Formula & Case & Theory & Remark & Result \\
\hline
Ge(111), with one H on each top Ge atom & etch step (*Ge)SiBr3 + Br(g) → *Ge• + SiBr4(g) (Br• breaking the last Si-Ge back bond, from the Si side), 1.25 nm² cell & HSE06-D3(BJ)//r²SCAN+rVV10 & not checked against measurements; its electronic state is in doubt & ΔE$_{des}$ of the gaseous product 0.56 eV \\
[Ni(C$_{6}$H$_{5}$N$_{3}$)(H$_{2}$O)$_{5}$]²⁺(aq) + C$_{6}$H$_{5}$N$_{3}$(aq) ⇌ [Ni(C$_{6}$H$_{5}$N$_{3}$)$_{2}$(H$_{2}$O)$_{4}$]²⁺(aq) + H$_{2}$O & ligand, in any protonation state: benzotriazole & ωB97M-V/C-PCM//B3LYP-D4 with no outer waters & the same calculation in ωB97M-V/SMD missed its lab check & common logarithm of the equilibrium binding constant at 25 °C 3.7 \\
gaseous Ti(NMe2)(OH) & name: (dimethylamido)(hydroxo)titanium & binary-encounter-Bethe (BEB) theory on G0W0 levels//ωB97X-D3(BJ) & not checked against measurements & total EI cross section (50 eV) 14.7 Å²; total EI cross section (70 eV) 15.6 Å²; total EI cross section (100 eV) 15.3 Å²; total EI cross section (200 eV) 12.3 Å²; total EI cross section (500 eV) 7.35 Å²; total EI cross section (1000 eV) 4.49 Å² \\
excess Ir atom in non-crystalline MgSiO$_{3}$ & charge +1, Fermi level at mid-gap, mean over cells' lowest sites & DD-PBE0 on r²SCAN geometries & not checked against measurements; a learned potential made the glass; the glass settled further in some cells & solution energy referenced to the isolated Ir atom -2.76 eV \\